Calculated properties

compound  symmetry  system  theory  remark  result
ordered Sn0.25Ge0.75I2  R-3m, #166  2D sheet, 2 monolayers  PBE0@PBE  -  computed band gap 3.23 eV
Ba3O2PbSnSr3  P-4m2, #115  -  LDA  -  energy of mixing from Sr6PbSnO2 and Ba6PbSnO2 in the P4/mmm structure 19.89 meV/atom
PtS2Se2Zr  Pm, #6  2D sheet, 2 monolayers  PBE+D3(BJ)  doubtful  ionization energy 4.91 eV
ordered W0.25Mo0.75S2  Pmm2, #25  Mo_i (q = 0) center, supercell of 24 atoms  PBE+D3(BJ)  -  largest shift of a host atom 0.963 Å
molybdenum mononitride (MoN)  P63/mmc, #194  -  vdW-DF-cx  -  density of states within about 0.4 eV of the Fermi level 0.416 states/eV per atom
Bi2Pt2ScY  P-4m2, #115  -  PW91  -  highest zone-centre vibration of the computed cell 204.2 cm⁻¹; energy of mixing from YPtBi and ScPtBi in the F-43m structure 8.691 meV/atom
Al2CS  R-3m, #166  S_Al (q = 0) center, supercell size: 28 atoms, reference: pure elements  PBEsol  -  formation energy 3.26 eV
dicalcium cuprate (Ca2CuO3)  Immm, #71  -  LDA  -  density of states within about 0.2 eV of the Fermi level 0.113 states/eV per atom